First-principles data

Task: estimate the r2SCAN+rVV10 result for an isolated slab with 8 metal-atom layers built from bulk ferroelectric Pca21 HfO2 in the (011) orientation (polar axis c, in-plane lattice relaxed, with areas as cut, with 1 × (OH⁻ added on the positive face and H⁺ added on the negative face) per 37 Å² cell) (remark: the same calculation in HSE06 missed its lab check; sensitive to the arrangement of H; the k-mesh can miss a band edge).
Answer: ionization energy from the bulk VBM at the positive polar surface 7.38 eV and ionization energy (IE) from the bulk VBM at the face with negative polarization charge 6.36 eV

Q: What does r2SCAN+rVV10 give for an isolated slab with 6 metal-atom layers built from bulk ferroelectric Pca21 Hf0.5Zr0.5O2 in the (001) orientation (polar axis c, Hf and Zr in alternate planes, 1×2 cell, with 2 × (OH⁻ added on the positive face and H⁺ added on the negative face), doped with 2 N for O and 1 O vacancy per 53 Å² cell, dopants in the outermost cation layer at the polarization's positive face) (remark: not checked against measurements; includes a lasting rearrangement of the host; sensitive to the arrangement of H; the k-mesh can miss a band edge)?
A: The ionization energy at the positive polar face is 6.90 eV, the ionisation energy at the polarisation's negative face is 5.57 eV, the electron affinity of the positive polar surface is 3.15 eV, the EA (negative polar face) is 1.82 eV and the calculated band gap E_g (counting any surface states) is 3.75 eV.

Q: What does r2SCAN+rVV10 give for an isolated slab with 8 metal-atom layers built from bulk ferroelectric Pca21 ZrO2 in the (101) orientation (polar axis c, with 2 H2O taken up on each face and 1 × (H⁺ taken off on the positive face and H⁺ added on the negative face) per 37 Å² cell) (remark: not checked against measurements; sensitive to the arrangement of H; the k-mesh can miss a band edge)?
A: The ionization energy at the positive polar face is 6.65 eV, the ionisation energy at the polarisation's negative face is 5.63 eV, the electron affinity of the positive polar surface is 2.30 eV, the EA (negative polar face) is 1.29 eV and the calculated band gap E_g (counting any surface states) is 4.35 eV.